{"compound": "GeGa₂Te₄", "space_group": "R3m", "method": "PET-OMat-S (machine-learned potential)", "remark": "doubtful: it includes the strain energy of another functional's geometry", "ΔH_f [eV per atom]": -0.14}
{"compound": "RuNi2Al", "space_group": "Fm-3m", "method": "DFT (LDA)", "ΔH_f [eV per atom]": -0.15}
{"compound": "Na₄BN₂Cl", "space_group": "P4/mmm", "method": "DFT-PBE", "ΔH_f [eV per atom]": -0.68}
{"compound": "Ti3SiSe8", "space_group": "C2/m", "method": "DFT-PBE", "remark": "doubtful: it includes the strain energy of another functional's geometry", "ΔH_f [eV per atom]": -0.73}